Simulation summary

* F-substituted a-HfO2, 5.0 of the initial 6.7 OH per nm² exchanged for F, 1.20 nm² surface cell: r²SCAN+rVV10 (remark: a rebuilt layer, which a real surface needn't reach; one patch of a glass that a learned potential made) mean Bader charge before the modification (surface Hf bonded to 1 F of the added atoms) 2.72 e, mean Bader charge after the modification (surface Hf bonded to 1 F of the added atoms) 2.73 e, mean length of the intact back bonds to O before the modification (surface Hf bonded to 1 F of the added atoms) 2.162 Å, mean length of the intact back bonds to O after the modification (surface Hf bonded to 1 F of the added atoms) 2.147 Å